HSE06 on r2SCAN+rVV10 geometries gives a 6-layer stack of BN in Ab Bc Ab Bc Ab Bc stacking (atomic planes listed from the bottom, A/B/C for anions and a/b/c for cations) (remark: not checked against measurements) a site-averaged electrostatic potential difference φ_2 − φ_1 (layers indexed bottom to top) of 130.9 mV, a site-averaged electrostatic potential difference φ_3 − φ_2 (layers indexed bottom to top) of -109.7 mV, a site-averaged electrostatic potential difference φ_4 − φ_3 (layers indexed bottom to top) of 111.7 mV, a site-averaged electrostatic potential difference φ_5 − φ_4 (layers indexed bottom to top) of -112.8 mV and a site-averaged electrostatic potential difference φ_6 − φ_5 (layers indexed bottom to top) of 87.8 mV.
r2SCAN+rVV10 gives a 5-layer stack of WSe2 in AbA CaC AbA CaC AcA stacking (atomic planes listed from the bottom, A/B/C for anions and a/b/c for cations) (remark: not checked against measurements) a site-averaged electrostatic potential difference φ_2 − φ_1 (layers indexed bottom to top) of 53.5 mV, an areal density of electrons transferred upward from layer 1 to layer 2 of -1.51 ×10¹² cm⁻², a site-averaged electrostatic potential difference φ_3 − φ_2 (layers indexed bottom to top) of -46.1 mV, an areal density of electrons transferred upward from layer 2 to layer 3 of 1.48 ×10¹² cm⁻², a site-averaged electrostatic potential difference φ_4 − φ_3 (layers indexed bottom to top) of 46.4 mV and an areal density of electrons transferred upward from layer 3 to layer 4 of -1.46 ×10¹² cm⁻².
HSE06 on r2SCAN+rVV10 geometries predicts that a 5-layer stack of MoS2 in AbA BaB CbC BcB CbC stacking (atomic planes listed from the bottom, A/B/C for anions and a/b/c for cations) (remark: not checked against measurements) has a site-averaged electrostatic potential difference φ_2 − φ_1 (layers indexed bottom to top) of 7.6 mV, a site-averaged electrostatic potential difference φ_3 − φ_2 (layers indexed bottom to top) of 51.5 mV, a site-averaged electrostatic potential difference φ_4 − φ_3 (layers indexed bottom to top) of -0.5 mV and a site-averaged electrostatic potential difference φ_5 − φ_4 (layers indexed bottom to top) of -6.5 mV.
rev-vdW-DF2 with spin-orbit coupling gives a 5-layer stack of WS2 in AbA BcB CbC BcB CbC stacking (atomic planes listed from the bottom, A/B/C for anions and a/b/c for cations) (remark: not checked against measurements) a site-averaged electrostatic potential difference φ_2 − φ_1 (layers indexed bottom to top) of -51.9 mV, a site-averaged electrostatic potential difference φ_3 − φ_2 (layers indexed bottom to top) of -0.9 mV, a site-averaged electrostatic potential difference φ_4 − φ_3 (layers indexed bottom to top) of -0.1 mV and a site-averaged electrostatic potential difference φ_5 − φ_4 (layers indexed bottom to top) of -8.1 mV.
r2SCAN+rVV10 predicts that a 4-layer stack of H-MoTe2 in AbA CaC AcA CbC stacking (atomic planes listed from the bottom, A/B/C for anions and a/b/c for cations) (remark: not checked against measurements) has a site-averaged electrostatic potential difference φ_2 − φ_1 (layers indexed bottom to top) of 56.1 mV, an areal density of electrons transferred upward from layer 1 to layer 2 of -1.66 ×10¹² cm⁻², a site-averaged electrostatic potential difference φ_3 − φ_2 (layers indexed bottom to top) of 0.0 mV, an areal density of electrons transferred upward from layer 2 to layer 3 of 0.00 ×10¹² cm⁻², a site-averaged electrostatic potential difference φ_4 − φ_3 (layers indexed bottom to top) of -56.1 mV and an areal density of electrons transferred upward from layer 3 to layer 4 of 1.66 ×10¹² cm⁻².
r2SCAN+rVV10 gives a 3-layer stack of InSe in AbbA BaaB AbbA stacking (atomic planes listed from the bottom, A/B/C for anions and a/b/c for cations) (remark: not checked against measurements) a site-averaged electrostatic potential difference φ_2 − φ_1 (layers indexed bottom to top) of 12.8 mV, an areal density of electrons transferred upward from layer 1 to layer 2 of -0.10 ×10¹² cm⁻², a site-averaged electrostatic potential difference φ_3 − φ_2 (layers indexed bottom to top) of -12.8 mV and an areal density of electrons transferred upward from layer 2 to layer 3 of 0.10 ×10¹² cm⁻².
HSE06 on r2SCAN+rVV10 geometries gives a 4-layer stack of MoSe2 in AbA BcB CaC AbA stacking (sites lettered from the bottom, anions in capitals) (remark: not checked against measurements) a site-averaged electrostatic potential difference φ_2 − φ_1 (layers indexed bottom to top) of -38.9 mV, a site-averaged electrostatic potential difference φ_3 − φ_2 (layers indexed bottom to top) of -48.1 mV and a site-averaged electrostatic potential difference φ_4 − φ_3 (layers indexed bottom to top) of -54.3 mV.
r2SCAN+rVV10 gives a 3-layer stack of GaS in AbbA BccB AbbA stacking (atomic planes listed from the bottom, A/B/C for anions and a/b/c for cations) (remark: not checked against measurements) a site-averaged electrostatic potential difference φ_2 − φ_1 (layers indexed bottom to top) of -4.9 mV, an areal density of electrons transferred upward from layer 1 to layer 2 of 0.50 ×10¹² cm⁻², a site-averaged electrostatic potential difference φ_3 − φ_2 (layers indexed bottom to top) of 4.9 mV and an areal density of electrons transferred upward from layer 2 to layer 3 of -0.50 ×10¹² cm⁻².
HSE06 on r2SCAN+rVV10 geometries gives a 3-layer stack of WSi2N4 in AbBcBbA CaAbAaC AcCbCcA stacking (atomic planes listed from the bottom, A/B/C for anions and a/b/c for cations) (remark: not checked against measurements) a site-averaged electrostatic potential difference φ_2 − φ_1 (layers indexed bottom to top) of -120.0 mV and a site-averaged electrostatic potential difference φ_3 − φ_2 (layers indexed bottom to top) of -5.2 mV.
HSE06 on r2SCAN+rVV10 geometries predicts that a stack of α-In2Se3-type In2S3 (fourfold side down), α-In2Se3-type In2S3 (fourfold side up) and α-In2Se3-type In2S3 (fourfold side down) (bottom to top) in AbBcA BcAaB AbBcA stacking (sites lettered from the bottom, anions in capitals) (remark: not checked against measurements) has a site-averaged electrostatic potential difference φ_2 − φ_1 (layers indexed bottom to top) of 8.8 mV and a site-averaged electrostatic potential difference φ_3 − φ_2 (layers indexed bottom to top) of -8.5 mV.
r2SCAN+rVV10 gives a 3-layer stack of GaSe in AbbA BccB CbbC stacking (atomic planes listed from the bottom, A/B/C for anions and a/b/c for cations) (remark: not checked against measurements) a site-averaged electrostatic potential difference φ_2 − φ_1 (layers indexed bottom to top) of -11.7 mV, an areal density of electrons transferred upward from layer 1 to layer 2 of 0.62 ×10¹² cm⁻², a site-averaged electrostatic potential difference φ_3 − φ_2 (layers indexed bottom to top) of -7.2 mV and an areal density of electrons transferred upward from layer 2 to layer 3 of 0.04 ×10¹² cm⁻².